Calculated properties

formula	system	method	remark	result
low-cristobalite SiO₂(101) (single-silanol coverage: 4.9 nm⁻²)	band of the bend of CH bonded to two C and Hf (mixed with the C-C stretch of CH bonded to two C and Hf; the highest in wavenumber of 7 such; 2 modes per cell) at the reacting site after the step O-H* + Hf(MeCp)2Me(OMe) → O-Hf(MeCp)Me(OMe)* + MeCpH, cell area 1.6 nm²	PBEsol	such values missed their lab check in r2SCAN+rVV10; the product may have lower forms	intensity-weighted band center in the harmonic approximation 1397 cm^-1
hydroxyl-terminated monoclinic HfO₂(1̄11) with 2.3 terminal and 2.3 bridged OH per nm²	band of the skeletal bend at CH bonded to two C and Hf (the lower in wavenumber of 2 such; 4 modes per cell) at the reacting site after the step O-H* + HfCp2Cl2 → O-Hf(C5H5)2Cl* + HCl, cell area 1.3 nm²	r2SCAN+rVV10	such values missed their lab check in r2SCAN+rVV10; the product may have lower forms	intensity-weighted band center in the harmonic approximation 624 cm^-1; harmonic wavenumber ν̃ of the deuterated analogue (D instead of H) 552 cm^-1
H-terminated Si(100)-(2×1) (one H per dimer atom)	gain peak (mostly the antisymmetric deformation of CH3 bonded to C; the lower in wavenumber of 2 such) in the infrared difference spectrum (after less before, reacting groups only, field normal to the surface, 20 cm-1 line width) of the step Si-H* + Hf(NEt2)4 → Si-Hf(NEt2)3* + HNEt2, cell area 1.2 nm²	r2SCAN+rVV10	the product may have lower forms	harmonic normal-mode frequency 1469 cm^-1
bare Mo(110)	band of the bend of SiH bonded to three Mo (the lower in wavenumber of 2 such; one mode per cell) at the reacting site after the step SiH3(NiPr2) → SiH3* + NiPr2*, 1.1 nm² cell	PBEsol	such values missed their lab check in r2SCAN+rVV10; the product may have lower forms	harmonic normal-mode frequency 479 cm^-1